crystal; case; theory; remark; result
carbon grain-boundary diffusion along the CSL Σ5 (310)[001] symmetric tilt boundary in face-centred cubic iridium; -; GGA-PBEsol; the same calculation in r2SCAN missed its lab check; "carbon interstitial migration energy in the [001] direction 0.77 eV; carbon interstitial migration energy in the [1-30] direction 1.08 eV"
C diffusion along the coincidence interface of Cu(111) with Ta-terminated WC-type TaN(0001); matched at 4:3 surface cells, rotated by 30°, TaN strained by -0.6% and -0.6%; RPBE; "the same calculation in r2SCAN missed its lab check; an idealized interface; some host atoms leave their sites in the lowest form"; "carbon interstitial migration energy in the [-101] direction 0.36 eV; carbon interstitial migration energy in the [1-21] direction 0.36 eV"
diffusion of C along the Σ9 (221)[1-10] symmetric tilt grain boundary of fcc Au; -; GGA-PBEsol; the same calculation in r2SCAN missed its lab check; "carbon interstitial migration energy in the [1-10] direction 0.41 eV; carbon interstitial migration energy in the [11-4] direction 0.77 eV"
C diffusion along the coincidence interface of Ir(111) with two sheets of graphene; supercell with 13:16 surface unit cells, rotation angle 13.9°, in-plane strains in graphene of -0.5% and -0.5%; rev-vdW-DF2; "the same calculation in r2SCAN missed its lab check; an idealized interface"; "carbon interstitial migration energy in the [-101] direction 0.89 eV; carbon interstitial migration energy in the [1-21] direction 0.89 eV"
carbon grain-boundary diffusion along the CSL Σ5 (210)[001] symmetric tilt boundary in face-centred cubic copper; -; r²SCAN; this method missed its lab check; "carbon interstitial migration energy in the [001] direction 0.60 eV; carbon interstitial migration energy in the [1-20] direction 0.92 eV"